Relaxed structures from a DFT study of Y on Zr's site next to interstitial H in ZrO2 (P21/c)

They can include metastable forms, forms that only their symmetry keeps from distorting, and reference structures, such as a clean host or a free molecule. Many lattices were held, and may come from another functional. Learned potentials proposed many of the starting structures, and made any amorphous part.

A supercell with the defect (1 H, 96 O, 1 Y and 47 Zr atoms, charge +1, net moment 1 μB), relaxed in HSE06:
145
Lattice="-4.2917 -10.4497 -5.2508 4.2917 -10.4497 5.2508 -11.1685 5.2249 5.2802" pbc="T T T"
Zr -3.351 -10.19 -3.716
O -4.939 -9.096 -2.745
O -4.473 -11.771 -2.512
O -4.489 -6.557 -2.507
O -7.766 -9.525 -1.851
O -2.602 -14.775 -1.834
O -2.597 -9.532 -1.836
O -2.642 -4.327 -1.749
Zr -6.081 -10.669 -1.526
Zr -6.071 -5.456 -1.518
Zr -3.785 -13.283 -1.095
Zr -8.991 -8.053 -1.096
Zr -3.826 -8.056 -1.092
O -2.083 -17.394 -0.792
O -2.095 -12.153 -0.795
O -7.292 -12.121 -0.763
O -12.42 -6.918 -0.774
O -7.322 -6.921 -0.777
O -2.122 -6.919 -0.76
O -5.376 -3.926 -0.171
O -0.214 -19.62 -0.123
O -5.33 -14.41 -0.109
O -0.223 -14.404 -0.134
O -10.551 -9.193 -0.107
O -5.384 -9.216 -0.119
O -0.22 -9.173 -0.13
O -10.531 -3.954 -0.118
O -0.245 -3.927 -0.107
O -4.918 -11.736 0.12
O -5.007 -6.588 0.065
O -10.09 -6.499 0.138
O -3.025 -13.959 0.792
O -8.212 -8.778 0.784
O -3.061 -8.706 0.813
O -13.328 -3.516 0.79
O -8.198 -3.517 0.798
O -3.127 -3.28 0.996
Zr -1.322 -18.062 1.102
Zr -6.44 -12.827 1.086
Zr -1.333 -12.836 1.09
Zr -6.535 -7.654 1.104
Zr -11.647 -7.61 1.123
Zr -1.33 -7.604 1.114
Zr -11.638 -2.379 1.122
Zr -6.505 -2.396 1.104
Zr -1.178 -2.34 1.111
H -3.506 -2.486 1.418
Zr 0.903 -15.463 1.534
Zr -4.23 -15.449 1.538
Zr -4.238 -10.224 1.527
Zr 0.907 -10.223 1.513
Y -4.317 -5.137 1.545
Zr -9.402 -5.008 1.534
Zr 0.921 -5.008 1.53
Zr -4.248 0.258 1.526
Zr -9.408 -10.24 1.552
O -2.532 -16.576 1.842
O -2.525 -11.338 1.836
O -7.693 -6.12 1.849
O -7.696 -0.899 1.848
O -2.537 -0.916 1.835
O -7.73 -11.441 1.866
O -12.834 -6.117 1.863
O -2.409 -6.078 1.901
O -5.808 -14.326 2.499
O -0.643 -14.319 2.483
O -10.961 -9.11 2.52
O -5.822 -9.148 2.504
O -0.655 -9.105 2.505
O -10.961 -3.877 2.516
O -0.636 -3.859 2.518
O -5.821 1.354 2.511
O -5.847 -3.822 2.59
O -5.352 -11.797 2.742
O -0.201 -11.785 2.746
O -5.345 -1.305 2.742
O -5.374 -17.006 2.751
O -10.516 -11.8 2.772
O -10.506 -6.572 2.768
O -5.433 -6.639 2.798
O -0.123 -6.572 2.775
O -10.509 -1.338 2.77
O -8.597 -14.709 3.349
O -3.479 -14.769 3.416
O -8.623 -9.55 3.416
O -3.484 -9.554 3.425
O 1.676 -9.562 3.412
O -8.651 -4.337 3.444
O -8.637 0.9 3.433
Zr -6.922 -15.885 3.726
Zr -6.924 -10.687 3.732
Zr -1.78 -10.658 3.732
Zr -12.062 -5.438 3.749
O -3.461 -4.304 3.709
Zr -6.944 -0.209 3.733
Zr -12.07 -10.669 3.758
Zr -1.687 -5.487 3.779
Zr -6.949 -5.449 3.756
Zr -12.084 -0.221 3.768
Zr 0.448 -13.243 4.1
Zr -9.827 -13.276 4.167
Zr -4.675 -13.285 4.155
Zr -9.834 -8.065 4.169
Zr -4.69 -8.08 4.171
Zr 0.501 -8.07 4.155
Zr -9.831 -2.829 4.164
Zr -4.779 -2.762 4.177
Zr -9.815 2.393 4.164
O -2.967 -12.154 4.47
O 2.216 -12.18 4.476
O -8.133 -12.139 4.507
O -2.961 -6.951 4.469
O -8.135 -6.945 4.491
O -8.109 -1.723 4.477
O -6.253 -9.194 5.147
O -1.084 -9.181 5.138
O -6.254 -3.958 5.195
O -10.927 -11.711 5.407
O -5.784 -11.725 5.382
O -0.614 -11.722 5.384
O -10.933 -6.491 5.398
O -5.806 -6.511 5.401
O -0.623 -6.506 5.387
O -10.938 -1.254 5.398
O -5.789 -1.29 5.397
O -10.892 3.986 5.393
O -3.812 -3.657 5.899
O 1.263 -8.738 6.038
O -9.071 -8.746 6.08
O -3.919 -8.746 6.059
O -9.074 -3.5 6.073
O -9.074 1.727 6.061
Zr -7.374 -7.63 6.377
Zr -2.218 -7.616 6.361
Zr -7.376 -2.401 6.391
Zr -5.12 -10.235 6.789
Zr -5.152 -5.061 6.8
O -8.556 -11.347 7.143
O -3.429 -6.152 7.109
O -8.552 -6.123 7.113
O -8.538 -0.881 7.102
O -6.678 -9.106 7.786
O -6.679 -3.891 7.787
O -6.216 -6.562 8.02
Zr -7.795 -5.442 9.004
